Computed values

Task: estimate the DFT-PBEsol result for MgHfO3 (space group R3c).
Answer: lowest optical phonon at the zone centre (negative if imaginary) 158.0 cm⁻¹, mean electronic relative permittivity 4.100, long-wavelength refractive index (mean over directions) 2.025 and birefringence (extraordinary less ordinary index) -0.023